Simulation summary

Fe interstitial in hydrogenated amorphous silicon carbonitride (a-SiCN:H, 39 at.% H), q = +3, average of the lowest-energy sites of the cells | r2SCAN (remark: this method missed its lab check; the glass is a bond-switching model; charge or spin leaves the guest in some cells; an electronic state is unsure) | shortest interatomic distance from Fe: 1.88 Å
regular Si-Si bond with added H and Cl near the interface of nitrided SiO2 on Si(001), Si side of interface 1, d = 1.2 Å | HSE06 (remark: one site in one model) | total spin magnetisation in charge state 0: 0.00 Bohr magnetons
amorphous multicomponent oxide with In, Ga and Zn cations in a mole ratio of 10:1:1, In atom (bonded to 6 O; 2.67 Å from the defect) at interstitial H (charge +1; as a hydroxyl; nearest metals In at 2.6 Å, Ga at 2.7 Å, In at 2.7 Å, In at 3.3 Å and In at 3.4 Å) | r2SCAN (remark: such values missed their lab check, which had only other elements; a learned potential made the glass; includes a lasting rearrangement of the glass) | ¹¹⁵In C_Q: -87 MHz | asymmetry parameter η of the electric field gradient tensor: 0.84
a-In-Ga-O (cation ratio In:Ga = 1:2), O atom (bonded to 1 In and 2 Ga at 1.80 to 2.20 Å), pristine structure from quench run 4 | HSE06 on r2SCAN geometries (remark: such values missed their lab check; a learned potential made the glass) | ¹⁷O QCC (C_Q): 5.07 MHz
amorphous multicomponent oxide with In, Ga and Zn cations in a mole ratio of 3:1:1, O atom (neighbours Zn at 1.89 Å (which has 3 O), In at 2.20 Å (6 O), In at 2.23 Å (6 O), In at 2.25 Å (6 O)), quenched sample no. 5, free of defects, convolved with a 1 eV broadening function, energies calibrated on the observed peak of ZnO | LAK with a full core hole on r2SCAN geometries (remark: not checked against measurements; a learned potential made the glass) | O K-edge XAS peak cross-section (1st of 2 peaks): 1.50 Mb | cross section at the 2nd of 2 maxima in the O K-edge NEXAFS: 0.72 Mb
interfacial Mo in the Rh(111)/N-TaN(0001) coincidence interface (N-terminated TaN, WC structure type), 1.00 nm² of interface per solute atom, surface cell ratio 16:13, relative rotation 13.9°, residual TaN strain 1.5% / 1.5% | r2SCAN (remark: this method missed its lab check; an idealized interface, with no sites tried inside the TaN; the host has moments that may be an artifact; the fracture surfaces are metastable) | Rice-Wang change in work of separation per solute atom, solute on the TaN fracture surface (negative if embrittling): 0.50 eV | solute effect on work of separation, ΔW_sep per unit area, solute on the TaN cleavage surface: 0.08 J m⁻²
IrSi (Pnma), Au on Si's site | r2SCAN | q_Bader(Au): -0.33 e | local magnetic moment on Au: 0 Bohr magnetons | trace of the relaxation volume tensor: 6.7 Å³ | closest Au-Ir contact: 2.65 Å | closest Au-Si contact: 2.65 Å
bond-breaking step HCOOH* → COOH* + hydrogen adatom on ruthenium (0001) with a preadsorbed CH₂CHCHCH₂ density of 2.0 nm⁻², periodic surface cell of 1.02 square nanometres | harmonic transition-state theory on optB88-vdW//rev-vdW-DF2 (remark: the same calculation in rev-vdW-DF2 missed its lab check on clean surfaces' barriers; any barrier to entering the layer is left out) | base-10 logarithm of the reaction probability per incident gas molecule at 300 °C, if not blocked by the layer: 0.0
GaAs(110) surface, no adsorbates or surface termination groups, reaction WF6 → WF5* + F* (dissociative adsorption), 1.35 nm² simulation cell | r2SCAN+rVV10 | d_W-As (new bond, final state): 2.52 Å | d_F-Ga (new bond, final state): 1.77 Å
Ge (Fd-3m), ordered alloy with Be substituting for 1 of 16 Ge atoms, neutral Ge₁₅Be supercell, space group R3m, uniaxial tension along [111], all other stress components relaxed | r2SCAN | min. Ge-Be distance at max. stress (neighbors defined at zero strain): 2.35 Å | longest Ge-Be distance at maximum stress among pairs that are neighbours in the undeformed lattice: 2.71 Å | d_min(Ge–Ge) at peak stress (neighbor pairs of the unstrained lattice): 2.49 Å | max. Ge-Ge interatomic distance at max. stress (zero-strain neighbor list): 2.91 Å
a-Ga-Zn-O (cation ratio Ga:Zn = 5:1), O atom (bonded to 3 Ga; 3.85 Å from the defect) at interstitial H (charge -1; as a hydroxyl; nearest metals Ga at 2.4 Å, Ga at 2.5 Å, Ga at 2.5 Å, Ga at 2.6 Å and Zn at 2.6 Å) | HSE06 on r2SCAN geometries (remark: such values missed their lab check; a learned potential made the glass; metals trap two of the electrons; includes a lasting rearrangement of the glass) | ¹⁷O QCC (C_Q): 6.14 MHz
wurtzite ZnO (P63mc), Ag on Zn's site next to Al on Zn's site, charge +1, C1 symmetry | PBEsol at r2SCAN's lattice | average Al–O bond length over 4 bonds to the defect Al: 1.797 Å
[Co(C₇H₃NO₄)(H₂O)₃] in water, distorted octahedral, quartet, ligand bound by 2 carboxyl O and 1 ring N; ligand, in any protonation state: dipicolinate | B3LYP-D4/C-PCM with no outer waters | bond length d(Co–N) to the ligand's ring donor atom: 2.043 Å | Co–O(carboxyl) distance: 2.135 Å | shortest Co–O(water) distance: 2.095 Å | d_max(Co–OH2): 2.184 Å
otherwise clean GaN(10-10) surface, reaction CH3* + H* → CH4(g) (recombinative desorption) at two bonded surface atoms (B-CH3 and N-H), 1.32 nm² simulation cell | r2SCAN+rVV10 | zero-point vibrational energy correction to the barrier height: -0.16 eV | zero-point energy correction to the reaction energy to the separated products: -0.11 eV
TaN (tantalum nitride) (P-62m), Ta-site Zn, lowest-energy inequivalent site, rich limits bounded by the elemental phases or spontaneous vacancy formation, competing compounds not considered | RPBE on r2SCAN geometries (remark: not checked against measurements; may not be converged with the cell's size) | solution energy of Zn under Ta-rich conditions, relative to bulk Zn: 2.91 eV | solution energy of Zn under N-rich conditions, relative to bulk Zn: 0.94 eV
amorphous HfSiO4, reaction Si-O + CH3OH → Si-OCH3 + H-O of one molecule with one Si-O bond, at one 1.6 Å bond picked for a low transition state, with the attacked Si bonded to 4 O, and the leaving O to 1 Si and 1 Hf at an angle of 151° to the bond | transition-state theory on r2SCAN+rVV10 (remark: not checked against measurements; a learned potential made the glass; other bonds change too; may be several orders of magnitude too high; the search is unsure in glasses with a metal; the attacked bond doesn't fully break; no tunnelling or back reaction) | log₁₀ k_eff (effective rate per bond in s⁻¹, equilibrium with 1 bar gas, 25 °C): -9.1
Au (Fm-3m), interstitial B at the 1/2⟨110⟩ 60° dislocation, Burgers vector 1/2⟨110⟩, line along ⟨110⟩, glide plane (111), one defect per 8.7 Å of line | PBEsol | B nearest-neighbour distance at the dislocation core: 2.13 Å | Loewdin partial charge of the boron atom at the dislocation core: -1.17 e | core-centre distance of the minimum-energy site: 3.2 Å | percentage excess in Voronoi volume at its preferred site in the pristine core: 1.4 %
the reaction Ti(N(CH3)2)2Cl2* + SiCl3* → Ti(N(CH3)2)2Cl* + SiCl4* on Si-terminated C49-TiSi2(021) (axes a < c < b) | harmonic transition-state theory on rev-vdW-DF2 (remark: this method missed its lab check on barriers; further bonds break past the saddle) | log₁₀(k_1/s⁻¹), forward step, per site with θ = 1 for each adsorbed reactant, T = 200 °C: 0.5 | log₁₀(k_1/s⁻¹), forward step, per site with θ = 1 for each adsorbed reactant, T = 300 °C: 2.7 | log₁₀(k_1/s⁻¹), forward step, per site with θ = 1 for each adsorbed reactant, T = 400 °C: 4.3 | log10 of the site-normalized backward rate constant in s⁻¹ at unit coverages, 300 °C: 9.8
O_i in a-In-Ga-Zn-O (In:Ga:Zn = 1:1:2), at a site where it rests at charge 0 as a peroxide ion, with O bonded to Zn at 1.97 Å, In at 2.17 Å, and O bonded to Zn at 2.06 Å, Zn at 2.06 Å, Zn at 2.41 Å, Fermi level at the conduction band minimum, against ½O2 | r2SCAN (remark: a learned potential made the glass; not checked against measurements, and a related check on crystals missed; one site in one model) | formation energy in charge state 0: 0.65 eV | formation energy in charge state -2: -0.58 eV
bare GaN(10-10), surface N atom (bonded to H and 3 Ga; level with the adsorbate-free surface's top heavy atom) beside reacted iPrOH (split into C3H7O (on Ga) and H (on N)), coverage 1.01 per nm² | HSE06 ΔSCF on r2SCAN+rVV10 geometries (remark: its lab check passed, but had no case like this; other products may be lower) | N 1s BE (vs. E_vac of the adsorbate-free surface, one-point calibration to experiment): 402.57 eV | N 1s chemical shift referenced to the substrate's own N 1s line: 0.78 eV
In at the [1-10] Σ19 (116) symmetric tilt grain boundary in bcc Mo, one solute per 0.61 nm² of boundary area | RPBE (remark: the same calculation in r2SCAN missed its lab check) | energy change on moving the solute from a substitutional site in bulk Mo to the most stable segregation site: -1.32 eV
the aqueous cleavage of the Ge-O bond of Ge(OH)3-OGe(OH)3 (a cluster model of GeO2) by F⁻, no further explicit waters, etchant at 1 mol/L, associative path | ωB97M-V/C-PCM//B3LYP-D4 (remark: this method missed its lab check; the vibrations don't confirm a saddle; with so few waters the separated reactants lie too high, so the etchant seems too reactive) | ΔG of TS2 vs. separated reactants (Ge–O cleavage, 25 °C): -22.6 kJ mol⁻¹
vacancy-compensated Sc-doped Pca2₁ HfO₂, Sc on 12.5% of cation sites and vacancies on 3.12% of O sites, in-plane cell vectors of the polar phase's (111) plane scaled by +2% biaxial strain, own orientation of lowest energy, one special quasi-random Hf₂₈Sc₄O₆₂ cell | LDA (remark: not checked against measurements) | minimum pseudocubic lattice parameter: 5.018 Å | b_pc (a_pc ≤ b_pc ≤ c_pc): 5.046 Å | longest edge of the pseudocubic cell: 5.191 Å
Pb₂ZrTiO₆ (lead zirconium titanium oxide) (R3m), interstitial Fe | HSE06 (remark: a lower state may be missing; a further charge may be stable; this method missed its lab check) | lower limit of the stable charge states: 0.00 e